AlFe2RuC [P4/mmm, No. 123], spins 120° spiral
functional: DFT-PBEsol
mean nearest-neighbour distance: 2.047 Å

HfCu2Cs2Se4 [P2, No. 3], C222 order with 100% unlike pairs
functional: HSE12s
calculated band-gap energy: 2.84 eV

Al2Ga3Zr3 [Pmmm, No. 47]
functional: DFT-r2SCAN
V/N: 18.1 Å^3/atom

Ag2Sb2MnSe6 [C2/m, No. 12], on the lattice of Ag2Sb2MnS6
functional: MS0
density of electronic states g(E) within roughly 0.4 eV on either side of the Fermi level: 0.326 states/eV per atom
spin polarization near the Fermi level: 37.05 %
maximum site-projected spin moment: 4.103 μ_B

MgAl2Se4 [R-3m]
functional: r2SCAN+D3(BJ)
CBM effective mass: 0.20 m0

Au2CoSn [Fm-3m]
functional: optB88-vdW+SOC
remark: not the ground state; doubtful
total magnetic moment per atom: 0.35 μB per atom

TiZr2HfN4 [C2, No. 5]
functional: DFT-HSE06
remark: doubtful: it includes the strain energy of another functional's geometry
energy relative to the ordered Pmmm structure: -5.421 meV/atom

C10H4N2S2 [P-1, No. 2], at 4 GPa
functional: DD-r2SCANH
calculated band-gap energy: 2.56 eV

C18H18Cl2N2O2 [P-1, No. 2], -1% biaxial strain in the (010) plane
functional: HSE06+D3(BJ)
CBM effective mass: 3.15 m0

RbB3S5 [P1, No. 1]
functional: BLYP+D3(BJ)
remark: doubtful
harmonic average of the effective mass of holes over crystal directions: 2.714 m0

NiPtFe3Mn [Pmm2, No. 25], at 2.5 GPa
functional: DFT-HSE06
calculated band-gap energy: 0.00 eV

cubic CaSiO3 perovskite [Pm-3m]
functional: DFT-PBEsol
bulk modulus K: 231 GPa
lab value: bulk modulus 232 GPa (perovskite, X-ray diffraction compression)